{"formula": "the aqueous cleavage of the Ta-O bond of TaO(OH)2-OTaO(OH)2 (a cluster model of Ta2O5) by HF2⁻", "case": "3 further explicit waters, etchant at 1 mol/L, a path on which the metal first binds the new group", "xc": "LC-ωPBE-D3(BJ)/SMD//B3LYP-D4", "remark": "this method missed its lab check; includes the metal's uptake of water; the metal may hold too few waters; forms with a further bridge, which can be much lower, were left out", "G_rel of the reactant complex (RC) at 25 °C, with the infinitely separated reactants set to zero [kJ/mol]": -42.9, "free energy of TS1 (Ta–F formation with H transfer) relative to the isolated reactants at 25 °C [kJ/mol]": -23.0, "free energy of intermediate 1 (bond not yet cleaved, new ligand other than water bound to the metal) at 25 °C with respect to the separated reactants [kJ/mol]": -95.9, "G_rel of the second TS (H transfer and Ta–F bond formation, 25 °C, zero at the isolated reactants) [kJ/mol]": -79.8, "G_rel of intermediate 2 after coordination of a new non-water ligand to the metal and before bond cleavage (25 °C, reference: separated reactants) [kJ/mol]": -156.8, "ΔG(separated reactants → TS3) at 25 °C with 2 H transfers in TS3 [kJ/mol]": -100.3}